Computed values

LaTaO4 [I41/a, no. 88] (under 5 GPa) was studied in r2SCAN+rVV10, where its computed E_gap equals 5.12 eV. HfFeIr2 [P4/mmm] was studied in r2SCAN+SOC, where its total magnetic moment per atom equals 0.67 μB per atom. CrP2 [P-6m2, no. 187] was studied in SevenNet-l3i5 (machine-learned potential), where its C44 equals 67.43 GPa, its Poisson's ratio (Voigt–Reuss–Hill average) equals 0.394, its longitudinal sound speed in the polycrystalline material equals 6.961 km/s, its transverse sound velocity v_t of the polycrystalline aggregate equals 2.914 km/s and its Debye characteristic temperature from elastic data equals 408.9 K. Within HSE06, SrMoCO2 [P4/mmm] (remark: doubtful) is found to have a density of states N(E) averaged over approximately E_F ± 0.2 eV of 0.126 states/eV per atom. Within rVV10, C3I3Sb3 [R-3c, no. 167] (under 3 GPa) is found to have a volume of 29.4 Å^3/atom. SnPbMg2Se2Te2 [P3m1] (-1% biaxial strain in the (0001) plane) was studied in TASK, where its computed minimum direct band gap equals 2.701 eV. Within LDA (VWN), Cs3Li3As2 [R-3m] is found to have a computed E_gap of 0.88 eV. Within r2SCAN+D3(BJ), cinnabar-type HgSe (strained +2.4% in shear between [11-20] and [1-100]) is found to have a hole eff. mass (directional harmonic avg.) of 0.882 m0, a median photon energy hν for optical transitions of 3.756 eV, an E_strained − E_unstrained of 0.701 meV per atom and a shearing stress (τ) of 0.359 GPa. When unstrained HgSe (zinc blende, F-43m) is measured, the hole mass is 0.78 m_e (single value).